First-principles data

Calculations on monoclinic Na3BrI2 [Cm] (atomic ordering with P1 symmetry) with DFT (r2SCAN) (remark: doubtful: it includes the strain energy of another functional's geometry) yield an energy relative to the Imm2 order of 1.512 meV/atom.
Calculations on triclinic CsBH2F2 [P1] with hybrid DFT (HSE06) yield an energy relative to the Imm2 order of -21.26 meV/atom.
With rev-vdW-DF2, we obtain for orthorhombic SbAs [Pmma] (Pmma chemical order, 33% hetero-pairs) an energy relative to the Imm2 order of 73.06 meV/atom.
Calculations on orthorhombic Pb2CdS2Se [Immm] with hybrid DFT (HSE06) yield an energy relative to the Imm2 order of 7.254 meV/atom.
With DFT (LDA), we obtain for trigonal ordered WS0.5Se1.5 [P3m1] (remark: doubtful: it includes the strain energy of another functional's geometry) an energy relative to the Imm2 order of 5.439 meV/atom.
Calculations on monoclinic Ag3Pd5 [C2/m] (C2/m chemical order, 46% hetero-pairs) with MACE-MPA-0 (machine-learned potential) yield an energy relative to the Imm2 order of -6.073 meV/atom.
Calculations on monoclinic ordered PbSe0.75Te0.25 [P2/c] with GFN1-xTB (tight binding) yield an energy relative to the Imm2 order of -7.723 meV/atom.
Calculations on tetragonal CsTlTcFCl5 [P42mc] with SCAN+rVV10 (remark: doubtful: it includes the strain energy of another functional's geometry) yield an energy relative to the Imm2 order of -3.862 meV/atom.